First-principles data

formula; symmetry; case; theory; remark; result
Ti-Co-Al compound Ti2CoAl2; R3m, #160; -; EV93; -; "electronic DOS in a window of about ±0.2 eV centered on the Fermi energy 0.871 states/eV per atom; spin polarization around the Fermi energy -7.55 %; largest on-site spin moment 0.666 μB"
MgCu4Sn-type LaMgNi4; -; +3% biaxial strain in the (001) plane; LDA; -; electronic DOS in a window of about ±0.2 eV centered on the Fermi energy 0.998 states/eV per atom
Nb5W4Co; P4/mmm; -; LDA; "not the ground state; doubtful"; electronic DOS in a window of about ±0.2 eV centered on the Fermi energy 0.814 states/eV per atom
Nb-Ni compound NbNi8; I4/mmm, #139; -0.75% biaxial strain in the (100) plane; PBEsol; -; "electronic DOS in a window of about ±0.2 eV centered on the Fermi energy 1.302 states/eV per atom; spin polarization around the Fermi energy -15.21 %; largest on-site spin moment 0.106 μB; strain-induced change in total energy 1.741 meV per atom; mean biaxial stress (tension positive) -3.133 GPa"
lithium vanadium selenide LiVSe2; P-3m1, #164; at 4 GPa; LDA+SOC; -; "electronic DOS in a window of about ±0.2 eV centered on the Fermi energy 1.102 states/eV per atom; largest on-site spin moment 1.475 μB; maximum absolute site-resolved orbital moment m_orb 0.083 μB"
Y2PdAu3Ga4; P-4m2; -; PBEsol; -; electronic DOS in a window of about ±0.2 eV centered on the Fermi energy 0.479 states/eV per atom
half-Heusler MgPtSn; -; -; AM05; -; "electronic DOS in a window of about ±0.2 eV centered on the Fermi energy 0.431 states/eV per atom; average v_F 9.539 10⁵ m/s"
scandium lead telluride Sc4PbTe3; Pm-3m, #221; -; r2SCAN; -; "electronic DOS in a window of about ±0.2 eV centered on the Fermi energy 0.504 states/eV per atom; G_H 38.17 GPa; Young's modulus E in the Hill approximation 96.20 GPa; elastic modulus C11 159.2 GPa; elastic modulus C12 20.72 GPa; elastic modulus C44 25.03 GPa"
MoIrCu2Al2; Fmm2; -; HSE06; -; electronic DOS in a window of about ±0.2 eV centered on the Fermi energy 0.445 states/eV per atom
AsLu4Te3; Cmmm, #65; -; PBEsol; -; electronic DOS in a window of about ±0.2 eV centered on the Fermi energy 0.389 states/eV per atom
Ni-Co-Ru compound Ni2Co3Ru5; Amm2, #38; Amm2 order with 40% unlike pairs; r2SCAN; -; "electronic DOS in a window of about ±0.2 eV centered on the Fermi energy 1.013 states/eV per atom; spin polarization around the Fermi energy -21.48 %; largest on-site spin moment 1.873 μB"
La2Pt2In; P4/mbm; -; r2SCAN; doubtful; electronic DOS in a window of about ±0.2 eV centered on the Fermi energy 0.527 states/eV per atom
S3Sn2Te; P3m1, #156; -; rVV10; -; "electronic DOS in a window of about ±0.2 eV centered on the Fermi energy 0.336 states/eV per atom; G_H 13.42 GPa; Young's modulus E in the Hill approximation 35.16 GPa; elastic modulus C11 74.31 GPa; elastic modulus C12 28.64 GPa; elastic modulus C13 17.15 GPa"
As2Ga5N3; R3m, #160; on the lattice of Ga5N3P2; PBEsol; -; electronic DOS in a window of about ±0.2 eV centered on the Fermi energy 0.116 states/eV per atom
HfTiNi2Si2; Amm2; +1.5% biaxial strain in the (001) plane; r2SCAN; -; "electronic DOS in a window of about ±0.2 eV centered on the Fermi energy 0.554 states/eV per atom; strain-induced change in total energy 4.074 meV per atom; mean biaxial stress (tension positive) 3.054 GPa"
Fe-Rh-Al compound FeRh2Al3; P4/mmm, #123; -; WC; -; electronic DOS in a window of about ±0.2 eV centered on the Fermi energy 0.529 states/eV per atom